(0001)-oriented hexagonal La<sub>2</sub>O<sub>3</sub> with a hydroxyl-terminated surface carrying 10.0 OH sites per nm², reaction O-H* + HfCp(NMe2)3 → O-Hf(C5H5)(NMe2)2* + HNMe2 (HfCp(NMe2)3 = (cyclopentadienyl)tris(dimethylamido)hafnium), 1.20 nm² periodic slab, gas held at 10 Pa; transition-state theory on optB88-vdW//r2SCAN+rVV10 (remark: r2SCAN+rVV10 missed its lab check on sticking probabilities; includes a rearrangement of the surface; the slab has a lower form; the surface has many forms, and lower ones may exist); Arrhenius activation energy at 250 °C, relative to the adsorbed state 0.22 eV; log k (base 10, k in s⁻¹) for the surface reaction from the adsorbed state at 250 °C 11.4
amorphous HfO2 with 6.7 OH per nm², reaction O-H* + Hf(NEtMe)4 → O-Hf(NEtMe)3* + HNEtMe (Hf(NEtMe)4 = tetrakis(ethylmethylamido)hafnium), 1.19 nm² cell; ωB97M-V//r2SCAN+rVV10 (remark: r2SCAN+rVV10 missed its lab check on barriers; crowded by its periodic images; includes a rearrangement of the surface; one patch of a glass that a learned potential made); activation barrier from the adsorbed state 0.11 eV
pristine (100) surface of TiC, (cyclopentadienyl)tris(dimethylamido)hafnium adsorbed, 1.21 nm² periodic slab, gas held at 10 Pa; transition-state theory on rev-vdW-DF2//r2SCAN+rVV10 (remark: not checked against measurements); lg θ<sub>eq</sub> for molecular adsorption at 250 °C, with no reactions considered -7.3
dehydrated amorphous SiO<sub>2</sub> with 1.4 free OH groups per nm² and strained, exposed Si atoms, reaction Ru(EtCp)2 → RuC14H17* + H* (Ru(EtCp)2 = bis(ethylcyclopentadienyl)ruthenium) at a full inhibitor layer of (dimethylamino)trimethylsilane (bound by SiMe3(NMe2) → SiC3H9* + C2H6N*; 0.7 per nm²), 1.45 nm² periodic slab model; r2SCAN+rVV10 (remark: an unconfirmed saddle; one patch of a glass that a learned potential made; the slab has a lower form); d<sub>TS</sub>(H–O), reacting atoms 1.35 Å; d<sub>TS</sub>(C–Si), reacting atoms 1.94 Å; d<sub>TS</sub>(O–Si), reacting atoms 1.97 Å; d<sub>TS</sub>(C–H), reacting atoms 1.37 Å
bare Ru(0001) surface, reaction HfCp(NMe2)3 → C11H22HfN3* + H* (by C-H scission; HfCp(NMe2)3 = (cyclopentadienyl)tris(dimethylamido)hafnium) at a full inhibitor layer of 1-octanethiol (bound by OctSH → C8H17S* + ½ H2; 5.7 per nm²), 1.57 nm² periodic slab, gas held at 10 Pa; transition-state theory on rev-vdW-DF2//r2SCAN+rVV10 (remark: not checked against measurements; from a constrained structure, not a true saddle; the inhibitors move aside, over an unknown barrier; with estimated vibrations); Arrhenius activation energy at 250 °C, relative to the adsorbed state 8.08 eV; log k (base 10, k in s⁻¹) for the surface reaction from the adsorbed state at 250 °C -69.5; log10 of the probability of reaction per gas-surface collision at 250 °C -85.4
W(110), with half a layer of O in threefold hollows (2×1), reaction Hf(NMe2)4 → C8H23HfN4* + H* (by C-H scission, on the surface's metal atoms; Hf(NMe2)4 = tetrakis(dimethylamido)hafnium) at a full inhibitor layer of butanethiol (bound by BuSH → C4H9S* + ½ H2; 5.3 per nm²), less one molecule per cell,, 1.70 nm² cell, gas at 10 Pa; transition-state theory on optB88-vdW//r2SCAN+rVV10 (remark: not checked against measurements; a product has no bond to the surface, and might desorb; assumes that the H is carried off; the reference layer relaxed to a lower form; with estimated vibrations); log10 of the net turnover frequency in s⁻¹ at 150 °C, neglecting competing reactions -22.0; log10 of the net turnover frequency in s⁻¹ at 250 °C, neglecting competing reactions -19.1; log10 of the net turnover frequency in s⁻¹ at 350 °C, neglecting competing reactions -17.2
hydroxylated m-ZrO<sub>2</sub>(-111) with 4.5 bridging OH/nm², reaction [C2H3O2]* + HfCl4 → Cl* + [C2H3O2]HfCl3* at a full inhibitor layer of acetic acid (bound by AcOH + OH* → C2H3O2* + H2O; 4.5 per nm²), less one molecule per cell,, 1.33 nm² periodic slab, gas held at 10 Pa; transition-state theory on optB88-vdW//r2SCAN+rVV10 (remark: not checked against measurements; a higher saddle may lie on the way; an unconfirmed saddle; in the adsorbed product the ligand only bridges to the surface; the product can fall back, so it assumes a further step that takes 1 s; with estimated vibrations); log10 of the net turnover frequency in s⁻¹ at 150 °C, neglecting competing reactions 2.6; log10 of the net turnover frequency in s⁻¹ at 250 °C, neglecting competing reactions 2.1; log10 of the net turnover frequency in s⁻¹ at 350 °C, neglecting competing reactions 1.8
bare Mo(110), dicarbonyl(methylcyclopentadienyl)(nitrosyl)molybdenum adsorbed on a full inhibitor layer of aniline (bound by aniline → C6H6N* + ½ H2; 2.6 per nm²), less one molecule per cell,, 1.54 nm² cell, gas at 10 Pa; transition-state theory on r2SCAN+rVV10 (remark: not checked against measurements; the adsorbed molecule has taken so much charge that it has all but reacted; with estimated vibrations); lg θ<sub>eq</sub> for molecular adsorption at 250 °C, with no reactions considered 0.0
amorphous Si3N4 with 4.3 NH2 and 4.3 NH per nm², reaction N-H* + MoO2Cl2 → N-MoO2Cl* + HCl at a full inhibitor layer of octylphosphonic acid (bound by OctPO3H2 + NH2* → PC8H18O3* + NH3; 4.3 per nm²), less one molecule per cell,, 1.16 nm² cell; ωB97M-V//r2SCAN+rVV10 (remark: not checked against measurements; an unconfirmed saddle; its edge-sharing tetrahedra may be unusually reactive; one patch of a glass that a learned potential made; the reference layer relaxed to a lower form; the slab has a lower form); E<sub>TS</sub> relative to the separated reactants 0.75 eV; activation barrier from the adsorbed state 1.34 eV
amorphous Ta<sub>2</sub>O<sub>5</sub> surface bearing 4.7 OH groups per nm², reaction MoCl5 → MoCl4* + Cl* at a full inhibitor layer of (dimethylamino)trimethylsilane (bound by SiMe3(NMe2) + H* → SiC3H9* + C2H7N; 3.9 per nm²), less one molecule per cell,, 1.27 nm² periodic slab, gas held at 10 Pa; transition-state theory on r2SCAN+rVV10 (remark: not checked against measurements; a higher saddle may lie on the way; a product has no bond to the surface, and might desorb; an unconfirmed saddle; one patch of a glass that a learned potential made; the slab has a lower form; with estimated vibrations); log10 k<sub>r</sub> (reverse reaction, k<sub>r</sub> in s⁻¹) at 400 °C 3.5
bare Si-Co-Si-terminated CoSi<sub>2</sub>(111) surface, MoCl5 adsorbed on a full inhibitor layer of aniline (bound by aniline → C6H6N* + H*; 3.6 per nm²), 1.10 nm² periodic slab model; transition-state theory on r2SCAN+rVV10 (remark: not checked against measurements; the adsorbed precursor is ionized, so this holds only at about one per cell; with estimated vibrations); Arrhenius activation energy E<sub>a</sub>,des for desorption of the intact molecule, T = 400 °C 1.02 eV; log10 of the pre-exponential factor for molecular desorption in s⁻¹ at 400 °C 16.8; log10 of the first-order rate constant for molecular desorption in s⁻¹ at 250 °C 7.0; log10 of the first-order rate constant for molecular desorption in s⁻¹ at 400 °C 9.2; log10 of the first-order rate constant for molecular desorption in s⁻¹ at 550 °C 10.6
pristine (100) surface of TiN, reaction InMe3 → C3H8In* + H* (by C-H scission, on the surface's metal atoms; InMe3 = trimethylindium) at a full inhibitor layer of butanethiol (bound by BuSH → C4H9S* + ½ H2; 5.6 per nm²), less one molecule per cell,, 1.78 nm² periodic slab, gas held at 10 Pa; transition-state theory on optB88-vdW//r2SCAN+rVV10 (remark: not checked against measurements; from a constrained structure, not a true saddle; its electronic state is in doubt; the reference layer relaxed to a lower form; with estimated vibrations); log k (base 10, k in s⁻¹) for the surface reaction from the adsorbed state at 250 °C -13.8